Computed values

DFT-PBEsol gives HfCu4Ga (space group F-43m) a bulk modulus K of 152 GPa. SevenNet-0 (machine-learned potential) predicts that BaMgGaSn2 (space group I-4m2) has a bulk modulus K of 33 GPa. SevenNet-0 (machine-learned potential) gives MgSbO3 (space group R-3) a bulk modulus K of 135 GPa. PET-MAD-S 1.6 (machine-learned potential) predicts that MgLaPtAu (space group R3m) has a bulk modulus K of 75 GPa. DFT-PBEsol predicts that CaScTiPt2 (space group I-4m2) has a bulk modulus K of 108 GPa. DFT-PBEsol gives Ga3Al2As4Sb (space group R3m) a bulk modulus K of 65 GPa. PET-OMAD-S (machine-learned potential) predicts that AgAlSiS4 (space group I-4) has a bulk modulus K of 42 GPa. PET-OMAD-S (machine-learned potential) predicts that CsZnInBr5Cl (space group P1) has a bulk modulus K of 15 GPa. PET-OMat-S (machine-learned potential) predicts that CuTlGeS4 (space group I-4) has a bulk modulus K of 33 GPa. DFT-PBEsol predicts that LaNiCuSi (space group P-6m2) has a bulk modulus K of 103 GPa. MACE-MPA-0 (machine-learned potential) gives AgZnScSe3 (space group Cm) a bulk modulus K of 44 GPa. DFT (LDA) predicts that HfPtSi (space group F-43m) has a bulk modulus K of 183 GPa. PET-OMat-S (machine-learned potential) predicts that Ta3Os2RuFe3Zn3 (space group Imm2) has a bulk modulus K of 207 GPa. MACE-MPA-0 (machine-learned potential) predicts that Li3AuSe2 (space group R-3c) has a bulk modulus K of 32 GPa. DFT-PBEsol gives Ta3W2Mo (space group P2/m) a bulk modulus K of 255 GPa. DFT-PBEsol predicts that Zr2CB (space group P4mm) has a bulk modulus K of 198 GPa. DFT-PBEsol gives HfV4 (space group C2/m) a bulk modulus K of 161 GPa. PET-OMat-S (machine-learned potential) predicts that InBPAs (space group Pmm2) has a bulk modulus K of 81 GPa. N12 predicts that SrAg2Se2 (space group P-3m1) has a bulk modulus K of 50 GPa. PET-OMAD-S (machine-learned potential) gives GaAlO3 (space group R-3) a bulk modulus K of 224 GPa. DFT-PBEsol gives TiMo2TaSi4 (space group Pmm2) a bulk modulus K of 190 GPa. PET-OMAD-S (machine-learned potential) predicts that CdZn5Se3Te3 (space group P3m1) has a bulk modulus K of 52 GPa. Stillinger-Weber (force field) predicts that CdHg6S7 (space group R3m) has a bulk modulus K of 67 GPa. PET-OMat-S (machine-learned potential) gives Ta3AgAu2 (space group C2/m) a bulk modulus K of 183 GPa.